DFT results

[HSE06 hybrid DFT] alpha-quartz SiO2, H_i–Vac_Si pair, charge 0, spin 1/2, about C1 symmetry, nucleus: H with 1 O at 0.96 Å, part of the defect, 2.45 Å from the atom with the most spin: principal ¹H hyperfine value (smallest in size) = -3.88 MHz, principal ¹H hyperfine value (middle in size) = -5.19 MHz, principal ¹H hyperfine value (largest in size) = 9.77 MHz